Calculated properties

r2SCAN-D4//ωB97X-D3(BJ) gives the gas-phase dissociative electron attachment e⁻ + InCl(OEt) → In(OEt) + Cl⁻ (remark: not checked against measurements) a thermochemical threshold energy at 0 K of -1.31 eV.
a collision-limit estimate on ωB97M-V//PBE0-D3(BJ) predicts that the gas-phase reaction Cu(thd)2 → Cu(thd) + thd (thd: 2,2,6,6-tetramethyl-3,5-heptanedionato) (remark: not checked against measurements) has a log10 of an upper bound on the high-pressure rate constant in s⁻¹ (200 °C) of -12.9, a log10 of an upper bound on the high-pressure rate constant in s⁻¹ (300 °C) of -6.8 and a log10 of an upper bound on the high-pressure rate constant in s⁻¹ (400 °C) of -2.6.
r2SCAN+rVV10 gives the band of the C-C stretch of CH3 bonded to C (mixed with the rock of CH3 bonded to N; rock of CH3 bonded to C; one mode per cell) at the reacting site after the step Si-H* + Hf(NEtMe)4 → Si-NEtMe* + HfH(NEtMe)3 on hydrogen-terminated silicon (100)-(2×1) with one hydrogen atom at each end of every dimer (1.2 nm² per periodic cell) (remark: the product may have lower forms) a harmonic wavenumber of 918 cm-1 and a harmonic wavenumber with D in place of H of 764 cm-1.
HISS gives B_i in monoclinic hafnium dioxide in P21/c (total spin moment of 0 μB in the +3 charge state and 1 μB in the +2 charge state, with a metastable structure in the +3 charge state) (remark: one charge is never the lowest (negative U); this method missed its lab check) a transition level above valence band (+3/+2) of 4.77 eV and a transition level below conduction band (+3/+2) of 1.80 eV.
rev-vdW-DF2 predicts that the Si-terminated (112) slab of tetragonal WSi2 with Cl substituted at one Si site 0.5 Å below the surface (Cl displaced from the lattice site after relaxation) (remark: this method missed its lab check on pure metals; a whole plane shifted sideways, so it may depend on the slab's size; metastable, as the impurity lies lower away from the site) has a substitution energy (Cl taken from gaseous HCl minus ½ H2, Si returned to solid Si) of -0.38 eV and a segregation energy (from the like site 4.4 Å deep, negative if this site is favored) of -4.13 eV.
rev-vdW-DF2 predicts that MoCp2 adsorbed on Si-terminated Mo3Si(110) (remark: this method missed its lab check) has a formation energy (against Mo(s), CH4(g) and H2(g)) of 10.48 eV.
LAK on r2SCAN geometries predicts that an O atom (bonded to 2 Ga and 2 Zn; 3.66 Å from the defect) at interstitial H (charge -1; as a hydroxyl; nearest metals Ga at 2.5 Å, Zn at 2.5 Å, In at 2.7 Å, Zn at 3.0 Å and In at 3.1 Å) in amorphous InGaZnO4 of low density (5.24 g/cm³) (remark: such values missed their lab check; a learned potential made the glass; it may ionize in a larger cell; metals trap two of the electrons, and in HSE06 such forms are almost never as stable as charge +1; includes a lasting rearrangement of the glass) has a quadrupole coupling C_Q of ¹⁷O of -3.26 MHz.
a collision-limit estimate on ωB97M(2)//PBE0-D3(BJ) predicts that the gas-phase reaction NbI2 → NbI + I (remark: not checked against measurements) has a log10 of an upper bound on the high-pressure rate constant in s⁻¹ (200 °C) of -23.6, a log10 of an upper bound on the high-pressure rate constant in s⁻¹ (300 °C) of -16.7 and a log10 of an upper bound on the high-pressure rate constant in s⁻¹ (400 °C) of -11.9.